[r2SCAN+D3(BJ)] triclinic C2H7N3O2 (space group P-1): m_e* = 3.23 mₑ
[OFR2] rhombohedral CsK2Au3Sb2 (space group R-3m) (remark: doubtful): m_e* = 0.29 mₑ
[DFT-PBEsol] Cd5ZnS2Te4 (space group Cm), +3% biaxial strain in the (001) plane, other dimensions held: m_e* = 0.06 mₑ
[r2SCAN+rVV10] cubic NaBa4Ta3O12 (space group Im-3m), +4.5% shear strain between [110] and [001] (remark: doubtful: the result may have an error that comes from the set-up or the analysis): m_e* = 0.80 mₑ
[r2SCAN+rVV10] monoclinic InGa4N5 (space group Cm), at 3 GPa: m_e* = 0.14 mₑ
[DFT-PBEsol] scheelite-type barium molybdate (space group I4_1/a), +1.5% uniaxial strain along [100] (remark: doubtful): m_e* = 2.36 mₑ
[DFT-r2SCAN] tetragonal SrCu2O4 (space group I4_1/a): m_e* = 5.91 mₑ
[DFT-r2SCAN] orthorhombic SrSnSe2 (space group Pmc2_1): m_e* = 0.17 mₑ
[DFT-r2SCAN] LiLuO2 (space group I41/amd), +0.75% biaxial strain in the (110) plane: m_e* = 0.44 mₑ
[SG4] trigonal NaLi2IrH6 (space group P-3m1): m_e* = 0.57 mₑ
[DFT-PBEsol] rhombohedral CaIn2BaCl6 (space group R3), on the lattice of CaIn2PbCl6: m_e* = 1.02 mₑ
[DFT (LDA)] monoclinic MgCd2Te3 (space group Cc), -0.5% uniaxial strain along [010]: m_e* = 0.09 mₑ
[DFT-PBEsol] BaCaGeS4 (space group P21/m): m_e* = 0.70 mₑ
[DFT-r2SCAN] tetragonal MgCdZnSnS4 (space group I-4): m_e* = 0.54 mₑ
[GLLB-SC] monoclinic BaSrGe2Se4 (space group P2/m): m_e* = 0.27 mₑ
[HLE16] trigonal Ca2Al2S5 (space group P-3m1), on the lattice of Ca2Al2Se5: m_e* = 0.40 mₑ
[DFT-HSE06] tetragonal scheelite bismuth vanadate (space group I4_1/a): m_e* = 1.07 mₑ
[r2SCAN+D3(BJ)] triclinic C6H12N2S4 (space group P-1), at 4 GPa: m_e* = 0.41 mₑ
[r2SCAN+D3(BJ)] tetragonal Ba2Ag2ZnO2Se2 (space group I4/mmm): m_e* = 0.17 mₑ
[rev-vdW-DF2+U] monoclinic Cd3Bi2S2Cl8 (space group C2/m): m_e* = 0.74 mₑ
[DFT-r2SCAN] Al2Ga6P2Sb5As (space group Cm) (remark: doubtful: the gap is so narrow that the bands may be inverted): m_e* = 0.07 mₑ
[BEEF-vdW] Ba3SrGe2O8 (space group Amm2), +1.5% shear strain between [100] and [010]: m_e* = 0.43 mₑ
[DFT-HSE06] CoSb2-type iridium pernitride, -0.75% biaxial strain in the (100) plane: m_e* = 1.51 mₑ
[DFT-r2SCAN] tetragonal K3Rb2AuO2Te (space group P-4m2): m_e* = 0.94 mₑ
[SOGGA] orthorhombic Zr4N4BrClI2 (space group Aem2): m_e* = 0.42 mₑ
[DFT-PBEsol] RaBi2O6 (space group P-31m): m_e* = 0.38 mₑ
[r2SCAN+D3(BJ)] trigonal TePCl (space group P3m1): m_e* = 0.22 mₑ
[SCAN] tetragonal Ca3PClBr2 (space group P4/mmm), on the lattice of Ca3AsClBr2: m_e* = 0.44 mₑ
[DFT-r2SCAN] CdZn5Se2Te4 (space group P3m1), on the lattice of MgZn5Se2Te4: m_e* = 0.12 mₑ
[SCAN+rVV10] wurtzite CdTe (space group P63mc), +4.5% shear strain between [0001] and [11-20]: m_e* = 0.08 mₑ; vs experiment: unstrained CdTe (zincblende, F-43m): electron mass 0.1 m_e (300 K)
[DFT-PBEsol] orthorhombic Lu2SSe2 (space group Immm), -1% uniaxial strain along [001]: m_e* = 0.32 mₑ
[rVV10] monoclinic C18H15NO2 (space group P2_1) (remark: doubtful: the cell isn't fully relaxed): m_e* = 2.60 mₑ